{"formula": "C10H8N12O2Zn2", "sg": "C2/c", "xc": "r2SCAN+rVV10", "volume [Å³ per atom]": 10.0}